r²SCAN-D4/SMD//B3LYP-D4 gives the aqueous cleavage of the Si-N bond of Si(OH)2-NH in the ring Si(OH)2NH(SiH2NH)2 (a cluster model of silicon nitride) by HF2⁻ (3 further explicit waters, etchant at 1 mol/L, associative path) (remark: this method missed its lab check; the change with temperature is unreliable; ωB97M-V's Si-N barriers are far below those from measured etch rates) a log10 of the Eyring rate per bond in s⁻¹ (80 °C, 1 mol/L of etchant) of 3.6.